Calculated properties

With r²SCAN+rVV10, we obtain for Cl6 Cs2 H1 Sb1 in Cm a c-axis electron effective mass of 0.35 m_0, an electron effective mass along b of 3.4 m_0 and an effective electron mass along a* of 3.5 m_0. With r²SCAN+U, we obtain for Cr2 Mn1 O6 Zn1 in R3 an in-plane electron effective mass m*ab of 5.1 m_0 and a c-axis electron effective mass of 2.9 m_0. Calculations on Br1 Cl1 V1 in P3m1 with r²SCAN+U+rVV10 yield an in-plane electron effective mass m*ab of 3.6 m_0 and a c-axis electron effective mass of 8.7 m_0. With r²SCAN+rVV10, we obtain for NbO2Cl in Pnma a c-axis electron effective mass of 0.43 m_0, an electron effective mass along b of 1.1 m_0 and an a-axis electron effective mass of 18 m_0.